Computed values

| Crystal | System | Theory | Remark | ΔBE(Zn 2p) relative to the Zn mean in the defect-free film [eV] |
|---|---|---|---|---|
| amorphous InGaZnO4 of low density (5.24 g/cm³) | Zn atom (with a share of the trapped electrons; neighbours O at 1.95, 1.99 and 2.03 Å; nearest metal Ga at 2.47 Å; 1.5 Å from the defect) at an O vacancy holding one H (charge -1; as H on metal; the missing O was bonded to 2 Ga and 1 Zn; nearest metals Zn at 1.5 Å, Ga at 1.7 Å, Ga at 2.1 Å, In at 3.3 Å and In at 3.8 Å) | LAK ΔSCF on r2SCAN geometries | not checked against measurements; a learned potential made the glass; metals trap two of the electrons, and in HSE06 such forms are almost never as stable as charge +1; without the cell's charged background, about 0.2 eV higher per unit of positive charge | -0.50 |